Fe4Co in I4/m by PET-OMat-S (machine-learned potential) -> volume 11.5 Å^3/atom
Rh in Fm-3m, (111) surface, 6.6 Å film by GGA-PBEsol -> E_surf 2.43 J m-2
NbWS₃Se in P3m1, no. 156, neutral hydrogen in an interstitial position, simulation box of 24 atoms by GFN1-xTB (tight binding) -> mean density of states in a window of roughly ±0.4 eV centred on E_F 0.399 states/eV per atom
trigonal BaSi₂(112̄0), 10.2 Å thick film by GGA-PBE -> ⟨d_NN⟩ 2.741 angstrom, distance between the top and bottom atomic planes of the slab 8.819 angstrom, shortest interatomic contact 2.373 angstrom
Si₂CGe(112̄0) in P6₃mc, no. 186, 5.1 Å thick film by optB88-vdW -> E_surf 0.79 J m-2
ordered Ta₀.₂Nb₀.₈N in P6̄m2, no. 187 by PET-OMAD-S (machine-learned potential) -> G_H 189.7 GPa, Young's modulus E in the Hill approximation 470.0 GPa, elastic modulus C11 524.5 GPa, elastic modulus C12 175.1 GPa, elastic modulus C13 157.8 GPa, elastic modulus C33 685.6 GPa
orthorhombic BaTiO₃, neutral titanium vacancy, simulation box of 30 atoms by GGA-PBE -> avg. 1NN radial relaxation around the defect (+ outward, − inward) 0.223 angstrom, maximum host-atom displacement 0.403 angstrom
GeSi3O8 in P-4, B substituting for Si (site 1 of 2), 1 in 6 by GGA-PBEsol -> net spin magnetic moment per cell 1 Bohr magnetons, highest spin moment of any atom 0.369 Bohr magnetons
MnFe₂Ni(110) in Pmmm, no. 47, 4.1 Å thick film by GGA-PBE -> net spin moment 2.51 μB per atom
WNb in Cmmm, (010) surface, 4.6 Å film by r²SCAN -> mean density of states in a window of roughly ±0.2 eV centred on E_F 1.186 states/eV per atom
clinopyroxene MgGeO₃(001) in C2/c, no. 15, 7.6 Å thick film by GGA-PBEsol (remark: doubtful: the cells may differ in a second way, such as a distortion that only some of them made, so their differences needn't come from the stated change) -> electron affinity χ 4.85 eV
C40 TaSi₂(0001) in P6₄22, no. 181, 8.7 Å thick film by PW91 -> E_vac − E_F 4.04 eV [measured: TaSi2 (P6222): work function = 4.71 eV (298 K)]
WGeSi in Cm, no. 8, neutral germanium vacancy (next to 2 Ge, 3 Si and 5 W), 36-site supercell, all Δμ = 0 relative to the elemental phases by r²SCAN -> defect formation energy 1.62 eV
HfZrTi₂O₈ in Cm, no. 8, aluminum atom occupying a titanium lattice site (site 1 of 2), 1 of 6 replaced by HSE06 -> calculated widest band gap in the vicinity of the Fermi level 3.330 eV, calculated highest occupied to lowest unoccupied eigenvalue gap 0.457 eV, net spin magnetic moment per cell 1 Bohr magnetons, highest spin moment of any atom 0.282 Bohr magnetons
4H-SiC(101̄0) in P6₃mc, no. 186, 5.4 Å slab, dangling bonds saturated with H by GGA-PBE -> film thickness t between the outermost non-hydrogen atom centers 4.447 angstrom, d_min (non-H atoms only) 1.886 angstrom
ZrSn₂S₆ in C2/m, no. 12, ultrathin sheet, 2 layers thick by rev-vdW-DF2 -> energy of cleavage 0.30 J m-2